At the HSE06 level, Ge on the Al site in AlB2As3 (I-4m2) (substituted fraction x = 1/9) shows a computed largest gap near EF of 0.971 eV and a computed energy gap between occupied and unoccupied states of 0.000 eV.
According to MACE-MPA-0 (machine-learned potential), CdZnHg2STe3 (Amm2) has a bulk elastic modulus of 39 GPa.
At the r2SCAN+rVV10 level, Ge on the Ga site (site 3 of 3) in Ga5Al2As7 (Imm2) (substituted fraction x = 1/10) (remark: doubtful) shows a ΔE_sub of 1.7 eV.
According to LDA, In substituting for Zn in Hg3ZnTe4 (R3m) (1 in 4) (remark: doubtful: it includes the strain energy of another functional's geometry) has a ΔE_sub of 0.5 eV.
According to HSE12s, the (100) surface of RuIn3 (P42/mnm) (14.0 Å film) (remark: doubtful) has a vacuum work function of 3.9 eV.
At the r2SCAN+rVV10 level, neutral interstitial Ni in Ni3Ga7 (Im-3m) (40 atoms/cell) shows a mean density of states in a window of roughly ±0.4 eV centred on EF of 0.271 states/eV per atom.
At the r2SCAN level, an ordered Hf0.5Zr0.375Ti0.125(110) slab (Pmn21) (10.6 Å thick film) shows a surface energy γ of 2.0 J m⁻².
According to r2SCAN, Sb on the Si site in BaCaCu2Si2 (P-3m1) (substituted fraction x = 1/8) (remark: doubtful) has a mean density of states in a window of roughly ±0.4 eV centred on EF of 0.507 states/eV per atom.
At the MACE-MPA-0 (machine-learned potential) level, VW2Ge3Si3 (I4mm) shows a lowest zone-centre optic mode frequency (negative when imaginary) of 78.36 cm⁻¹.
According to LDA, RbMgSb (P4/nmm) has a mean atomic volume of 32 Å^3/atom.
According to HSE06, neutral interstitial Si in SrNiSi2 (R3m) (32-atom cell, μi = μi(pure element)) (remark: doubtful: it includes the strain energy of another functional's geometry) has an E_form of 1.8 eV.
At the r2SCAN level, Lu3InO6 (R-3) shows a unit cell dimension a of 9.367 Å, a unit cell dimension c of 10.94 Å, a calculated density of 8.820 g/cm³, an average nearest-neighbor distance ⟨dNN⟩ of 2.168 Å and a mean interatomic distance between oxygen and its 4 nearest neighbouring atoms of 2.229 Å.